Compound & Symmetry & Theory & Result \\
\hline
Co2FeSb3O12 & I41md & r2SCAN+U & ΔH$_{f}$ -1.5 eV atom⁻¹ \\
Hf$_{5}$Ga$_{4}$Pb & Cmcm & DFT (r2SCAN) & compression modulus 124 GPa \\